formula, case, method, remark, "Ga 1s binding energy shift without final-state effects, relative to the Ga average in the defect-free film [eV]", initial-state gallium 1s core-electron binding energy minus that of the same atom without the defect [eV]
InGaZnO4 with an amorphous structure, "Ga atom (bonded to 4 O; 3.08 Å from the defect) at interstitial H (charge -1; as a hydroxyl; nearest metals In at 2.5 Å, In at 2.5 Å, In at 2.6 Å, Zn at 2.9 Å and Ga at 3.1 Å)", r²SCAN, "not checked against measurements; a learned potential made the glass; metals trap two of the electrons, and in HSE06 such forms are almost never as stable as charge +1; includes a lasting rearrangement of the glass; without the cell's charged background, about 0.2 eV higher per unit of positive charge; with the core hole its sign may differ", -0.45, -0.41